Sn₃Si₅ [P4̄3m, cubic], [111] axis strained uniaxially by +1.2% | GFN1-xTB (tight binding) | mean atomic volume 25.7 Å³/atom